With hybrid DFT (HSE06), we obtain for near-interfacial V_O defect with one H atom added, a-SiO2 on a-InGaZnO4, model #2 (a-InGaZnO4 side of interface 1, d = 3.2 Å) (remark: one site in one model; shallow levels aren't counted; the passivant doesn't stay bonded at the defect; includes a wider rearrangement of the stack) a stable charge across the gap of amorphous InGaZnO4 of 3 e.